a-SiO2 with 2.1 OSiMe3/nm² and 2.1 OH/nm², etch step (*O)3Si(OSi(CH3)3) + HF(g) + NH3(g) → (*O)3SiF + NH3(g) + Si(CH3)3(OH)(g) (HF replacing OSi(CH3)3, with NH3 as the proton's relay), at the silicon atom originally bound to oxygen at 1.59, 1.61, 1.65 and 1.65 Å, with the 1.59 Å bond being cleaved, 1.45 nm² slab model | HSE06-D3(BJ)//r2SCAN+rVV10 (remark: not checked against measurements; one patch of a glass that a learned potential made; one site of one small amorphous model) | pre-reaction coadsorption energy of the two molecules (negative values indicate binding): -1.41 eV | net energy change from isolated reactants to isolated products: 0.19 eV | energy change on forming the adsorbed products from the separated reactants: -0.59 eV | energy required to desorb both gaseous products: 0.79 eV